First-principles data

r²SCAN run on GaIrAg2 [#99] finished: volume = 16 Å³/atom
r2SCAN+U run on NbNiAg3O5 [#12] finished: density = 6.87 g/cm³, energy above competing phases = 32 meV/atom
r²SCAN run on Ta3BC2 [Pmmn], (001) surface finished: surface energy = 1.6 J/m2
r²SCAN run on Ir2OsO6 [Pnnm] finished: magnetic moment = 0.0 μB/atom
r2SCAN+rVV10 run on V4Sb5 [Pmma] finished: volume = 22 Å³/atom
r²SCAN run on Ca4SiO2 [#62] finished: density = 2.62 g/cm³, energy above competing phases = 262 meV/atom, cohesive energy = 4.50 eV/atom, states at Fermi level = 0.22 per eV per atom
r²SCAN run on CuZr2Si [#62] finished: magnetic moment = 0.0 μB/atom
r2SCAN+rVV10 run on Li2MgAs2 [C2/m] finished: formation energy = -0.7 eV/atom
r2SCAN+rVV10 run on TaNi2Te2 [Pnma] finished: density = 9.30 g/cm³, energy above competing phases = 3 meV/atom, cohesive energy = 5.02 eV/atom, states at Fermi level = 0.46 per eV per atom
r2SCAN+rVV10 run on Ge2Nb2O9 [#15], non-spin-polarized finished: density = 5.77 g/cm³, cohesive energy = 6.05 eV/atom
HSE run on IrMgO4 [#30] finished: theoretical band gap = 0.6 eV
r2SCANh run on Mn2BaO4 [#88] finished: largest atomic moment = 3.18 μB, magnetisation = 0.00 T, lead of parallel spins over the best other order = -35 meV per magnetic atom
HSE run on post-perovskite sodium nickel fluoride finished: theoretical band gap = 6.3 eV
r2SCAN+rVV10 run on Sn2La2O5 [#11] finished: volume = 18 Å³/atom
r²SCAN run on Cu2Zn3O4 [P1] finished: theoretical band gap = 0.0 eV
r2SCAN+U+rVV10 run on MnCdGeO4 [#62], (1 0 0) facet finished: surface energy = 1.1 J/m2
HSE run on V2Mg4CuO10 [#12] finished: magnetic moment = 0.0 μB/atom
r²SCAN run on SrTeF6 [Fdd2] finished: density = 4.40 g/cm³, cohesive energy = 4.17 eV/atom
r2SCAN+rVV10 run on LaIrS3 [Pnma] finished: bulk modulus = 108 GPa
r²SCAN run on Fe5Mn5Si6 [#38] finished: largest atomic moment = 3.23 μB, magnetisation = 1.48 T, size of the spin polarisation at Fermi level = 45 %, lead of parallel spins over the best other order = 20 meV per magnetic atom
r²SCAN run on Co2PdSn2 [I4/mmm] finished: density = 9.07 g/cm³, energy above competing phases = 299 meV/atom, cohesive energy = 3.92 eV/atom, states at Fermi level = 0.58 per eV per atom
r²SCAN run on Ti5Ta5N8 [P63/mmc] finished: cohesive energy = 7.18 eV/atom, states at Fermi level = 0.308 per eV per atom
r²SCAN run on Ni2CoGe2 [#62] finished: volume = 12 Å³/atom
r2SCAN+rVV10 run on GaC3N5 [Pm] finished: volume = 14 Å³/atom